Computed values

According to PBE0-D3(BJ)/SMD//B3LYP-D4, the aqueous oxidation of the Si-H bond of SiH(GeH3)2-H (a cluster model of SiGe) by H2O2 with F⁻ (3 further explicit waters, etchant at 1 mol/L, its parts already together, multistep oxidation) (remark: this method missed its lab check) has a complexation free energy at 25 °C (reactant complex minus separated reactants) of 20.3 kJ mol⁻¹, a Gibbs activation energy ΔG‡ of TS1 measured from the separate reactants (2 H transfers with formation of the Si-O bond, 25 °C) of 78.5 kJ mol⁻¹, a ΔGIM relative to the sum of the isolated reactants (adduct intermediate, T = 25 °C) of 70.4 kJ mol⁻¹, a relative Gibbs energy of TS2 at 25 °C (forming H-O, breaking Si-H and O-O, transferring H, separated reactants = 0) of 113.2 kJ mol⁻¹ and a Gibbs free energy of the product complex relative to the separated reactants at 25 °C of -386.1 kJ mol⁻¹. At the rev-vdW-DF2 level, the band of the symmetric C-H stretch of CH3 bonded to Si (3 modes per cell) at the reacting site after the step O-H* + SiMe3(NMe2) → O-SiMe3* + HNMe2 on OH/H-terminated GaAs(110) (one OH on each surface Ga, one H on each surface As) (1.4 nm² cell) (remark: the product may have lower forms) shows a mean length of the bonds involved in the stretch of 1.104 angstrom. At the harmonic transition-state theory on r2SCAN+rVV10//rev-vdW-DF2 level, the reaction TiCpCl3* → TiCl3* + (Cp)* on Al-terminated Al3Ti(110) precovered with 5.0 C2H5 per nm² (1.4 nm² cell) (remark: the same calculation in rev-vdW-DF2 missed its lab check on clean surfaces' barriers; the program warned about an electronic state; the layer rearranges into a higher form than its reference, and a lower one may exist; a lower path, on which other bonds change too, may exist; may be too fast, as any rise to the separated fragments isn't counted) shows a log₁₀ of the forward rate constant kf (s⁻¹) at 200 °C of -26.2, a log₁₀ of the forward rate constant kf (s⁻¹) at 300 °C of -19.2, a log₁₀ of the forward rate constant kf (s⁻¹) at 400 °C of -14.3 and a log10(reaction probability per collision from the gas) at 300 °C, site blocking by the layer ignored of -32.5. At the r2SCAN ΔSCF on HSE06 geometries level, an O atom (bonded to 2 Si at 1.63 to 1.64 Å with an angle of 150°; 0.0 Å from the defect's centre; 4.2 Å into the amorphous SiO2 from the interface) at an O dangling bond (backed by one Si) (charge 0; spin moment 1 μB; 4.2 Å into the amorphous SiO2 from the interface) in a stack of SiO2 on Si(111) (remark: atoms' shifts narrowly missed their lab check; one small model of the interface; the mean of any spin-split line; atoms move off their sites; the defect has rebonded away from its first site) shows an O 1s core-level shift relative to the same atom in the defect-free structure of -0.52 eV. At the HSE06 on r2SCAN+rVV10 geometries level, layered-hexagonal AlN (constrained flat) with O at a 6.25% anion-site fraction and cation vacancies at a 2.08% cation-site fraction for charge balance (clamped to the wurtzite phase's (0001) plane at +2% biaxial strain, Al47N45O3 cell) (remark: this method missed its lab check) shows a calculated Eg (counting any defect levels) of 4.9 eV. At the RPBE on rescaled r2SCAN geometries level, a single S atom inserted into amorphous Ta36Si14N50 (in one cell, at the highest saddle of the easiest endless path, with nearby atoms Si 2.03, Ta 2.34, Ta 2.61, Ta 2.63 Å away, without zero-point energy) (remark: not checked against measurements; a cell of the glass isn't fully settled; the settled glass's own saddles weren't calculated, which makes the barrier unsure; a most stable site has a host atom moved to another place, and a lower one may have been missed; for H in metallic glasses such barriers are mostly above the measured ones; a learned potential made the glass) shows a diffusion energy barrier of 3.49 eV. According to HSE06 on r2SCAN geometries, an ordered alloy with N on 1 of 16 Si sites in Si (Fd-3m, no. 227) (neutral Si15N cell of symmetry R3m, in shear on (111) along [11-2], other stresses relaxed) (remark: the structure may change to another form before the highest stress; the cell distorts with no load, and only one orientation of that was followed; on a coarse k-mesh that may miss the band edges) has a bandgap between the highest occupied and lowest unoccupied states at the maximum of the r2SCAN stress–strain curve (zero if the guest species contributes free carriers) of 0.00 eV. At the HSE06+rVV10 on r2SCAN+rVV10 geometries level, one V adatom on free-standing monolayer 1T-PtSe2 with one Pt vacancy (remark: the same calculation in r2SCAN+rVV10 missed its lab check; the top is a crossing of two electronic states) shows a transition-state energy for penetration relative to the free atom of -2.79 eV and an energy at the through-sheet saddle point with respect to an adatom on the defect-free sheet of -0.09 eV. At the harmonic transition-state theory on RPBE//rev-vdW-DF2 level, H transfer to the surface (Si2H6* → SiH3SiH2* + H*) on the Si-terminated CoSi2(111) slab with a preadsorbed Cl layer of 9.9 atoms nm⁻² (1.12 nm² cell) (remark: the layer has a lower arrangement that the search missed; the surface itself rearranges; the layer rearranges into a higher form than its reference, and a lower one may exist; may include a further rebuilding of the surface; a lower path may have been missed) shows a log10(reaction probability per collision from the gas) at 300 °C, site blocking by the layer ignored of -28.9. At the harmonic transition-state theory on RPBE//rev-vdW-DF2 level, CH3CH(CH3)OH* → CH3CH(CH3)O* + H* on Mo(110) precovered with 5.3 Br/nm² (1.12 nm² cell) (remark: the layer rearranges into a higher form than its reference, and a lower one may exist; may be too fast, as any rise to the separated fragments isn't counted; the reactant is unbound in this method, so this means little) shows a log₁₀ of the forward rate constant kf (s⁻¹) at 200 °C of 9.6, a log₁₀ of the forward rate constant kf (s⁻¹) at 300 °C of 10.3 and a log₁₀ of the forward rate constant kf (s⁻¹) at 400 °C of 10.7. According to r2SCAN ΔSCF on r2SCAN+rVV10 geometries, a Hf atom (in Cl3Hf; bonded to 3 Cl, and to 3 O of the surface) of the adsorbed product of the step HfCl4 → HfCl3* + Cl* on clean α-quartz SiO2(0001), reconstructed with Si–O–Si bridges (coverage 0.70 per nm²) (remark: its lab check passed, but had no case like this; its calibration, in a metal, may not carry over; the product may have lower forms; less sure for a transition metal in a compound) has an EB(Hf 4f7/2) (adsorbate-free surface E_vac = 0, calibrated to one experimental line) of 23.05 eV. According to LAK on r2SCAN geometries, InP (F-43m) with a substitutional lead concentration of 1.2×10²¹ cm⁻³ (6.25% of the indium sublattice) (periodic array of neutral dopants, at the undoped r2SCAN+rVV10 lattice, no spin-orbit coupling) (remark: not checked against measurements; its carriers are neither clearly free nor bound) has a mean energy of the minority-spin Pb s level in the conduction band (above the valence band edge) of 1.66 eV, a bottom of the minority-spin Pb s level in the conduction band (above the valence band edge) of 1.40 eV, a top of the minority-spin Pb s level in the conduction band (above the valence band edge) of 1.75 eV, a filling of the minority-spin Pb s level in the conduction band of 0.0 % and a share on Pb of the minority-spin Pb s level in the conduction band of 28 %. According to LAK on r2SCAN geometries, an O atom (bonded to 1 In and 2 Ga; 3.69 Å from the defect) at an O vacancy (charge 0; the missing O was bonded to 1 In, 1 Ga and 1 Zn; nearest metals In at 1.3 Å, Ga at 1.7 Å, Zn at 3.2 Å, In at 3.4 Å and Zn at 3.5 Å) in amorphous indium gallium zinc oxide with an atomic ratio of In:Ga:Zn = 1:2:1 (remark: such values missed their lab check; a learned potential made the glass; includes a lasting rearrangement of the glass) has a nuclear quadrupole coupling constant C_Q of ¹⁷O of 4.55 MHz. According to r2SCAN meta-GGA, Mg migration by the interstitial mechanism in IrO2 (P42/mnm) (remark: not checked against measurements; a structure wasn't relaxed in its final electronic state; too small to resolve in some methods) has a diffusion barrier along [001] of 0.04 eV and an Em (3D) of 2.25 eV. According to LAK on r2SCAN geometries, an O atom (neighbours Ga at 1.85 Å (which has 4 O), In at 2.03 Å (4 O), In at 2.18 Å (5 O); 2.21 Å from the defect) at an O vacancy (charge +2; the missing O was bonded to 3 In and 1 Ga; nearest metals In at 2.2 Å, In at 2.3 Å, In at 2.5 Å, Ga at 2.6 Å and Ga at 3.1 Å) in amorphous indium gallium zinc oxide with an atomic ratio of In:Ga:Zn = 2:1:3 (remark: such values missed their lab check; a learned potential made the glass) has a nuclear quadrupole coupling constant C_Q of ¹⁷O of 5.82 MHz and an asymmetry parameter η of the electric field gradient tensor of 0.38. According to PW6B95-D3(BJ)//ωB97X-D3(BJ), the gas-phase protolysis YCp3 + HCl → YCp2Cl + CpH (remark: the same calculation in ωB97M-V missed its lab check on activation energies) has a ΔH‡ (298 K, singlet path, vs. separated reactants) of -13.1 kJ mol⁻¹. At the RPBE on rescaled rev-vdW-DF2 geometries level, one Ir atom in Ru(0001) (substitutional site, top surface layer) (remark: the same calculation in rev-vdW-DF2 missed its lab check on pure metals) shows a ΔE_sub (Ir from Ir(s), Ru to Ru(s)) of -0.35 eV and an energy change on moving the impurity to this site from an equivalent site 4.2 Å below the surface of -0.11 eV. According to HISS, a Si dangling bond (backed by three Si) with added Cl near the interface of Al2O3 on Si(001) (0.6 Å into the Si from interface 2, the lower (001) face of Si against Al2O3) (remark: one site in one model; shallow levels aren't counted; a lower structure may be missing) has a q for all EF within the Si band gap of 0.00 e. According to r2SCAN + T-matrix and Boltzmann transport, Co on Ge's site in zinc-blende GeSi (F-43m) (ordered model, neutral, 1 unpaired electron, 1e20 defects/cm³) (remark: this method missed its lab check; leaves out scattering by the defect's spin or reorientation; rough, as its electronic state depends on the k-points; the real, disordered material conducts heat much less well) has a mean phonon-defect scattering rate at 0.5 THz (force-constant perturbation only) of 0.24 ns⁻¹, a mean phonon-defect scattering rate at 1 THz (force-constant perturbation only) of 6.5 ns⁻¹, a mean phonon-defect scattering rate at 1.5 THz (force-constant perturbation only) of 130 ns⁻¹, a mean phonon-defect scattering rate at 2 THz (force-constant perturbation only) of 190 ns⁻¹, a mean phonon-defect scattering rate at 3 THz (force-constant perturbation only) of 66 ns⁻¹ and a mean phonon-defect scattering rate at 4 THz (force-constant perturbation only) of 69 ns⁻¹. According to RPBE on rescaled r2SCAN geometries, a free-standing 1.13 nm thick (11-20) film of MoP (P-6m2, no. 187) (7 atomic layers, with 5.6 H atoms/nm² adsorbed in an ordered layer on the top face, 300 K, current along [0001]) (remark: not checked against measurements; functionals differ widely on its moments; for the clean film: very sensitive to the Fermi level) has a ballistic conductance relative to the clean film along the same crystal direction of 1.16. According to r2SCAN meta-GGA, oxygen vacancy (V_O) in the vicinity of the HfO2/Si(001) interface (1.1 Å into the amorphous HfO2 from interface 1, the upper (001) face of Si against HfO2, total charge 0, reaction: the O vacancy + H2 → 2 H on its cations) (remark: one path at one site in one model; the bonds that change differ from those named; not checked against measurements) has a final-state energy on the reaction path, measured from the unreacted neutral site and isolated H2 of -0.09 eV. At the ωB97M-V/C-PCM//B3LYP-D4 level, In-P bond oxidation in an aqueous medium with H2O2 as the oxidizing agent (InP represented by an In(OH)2(H2O)-PH2 cluster) (no further explicit waters, etchant at 1 mol/L, an alternative to the lowest path found, multistep oxidation) (remark: this method missed its lab check; the vibrations don't confirm a saddle; probably too high, as this functional overestimates saddles with a long O-O bond; the metal has fewer neighbors than in many solids, so may react far more easily than its film; the metal may hold too few waters; ωB97M-V's barriers on metals are below measured ones) shows a Δ‡G at 25 °C (greatest increase from the reactants or any preceding local minimum) of 134.1 kJ mol⁻¹. At the HSE06 hybrid DFT level, C on O's site with added H near the interface of amorphous Al2O3 on amorphous InGaZnO4 (0.1 Å into the amorphous InGaZnO4 from interface 2) (remark: one site in one model; includes a wider rearrangement of the stack; an unsure charge correction; its depth differs with its charge; the defect moves or rebonds away from this site; not checked against measurements) shows an Eb (positive if bound) vs. interstitial H 4.7 Å into amorphous InGaZnO4, EF at the conduction band minimum of amorphous InGaZnO4 of -0.26 eV. At the RPBE on r2SCAN geometries level, vacancy-mediated migration of Sb in TiSi2 (Fddd, no. 70) (on Si's site, paired with a vacancy of Si, axes a < b < c) (remark: the same calculation in r2SCAN missed its lab check) shows an extrinsic diffusion activation energy (fixed vacancy concentration) of 0.45 eV.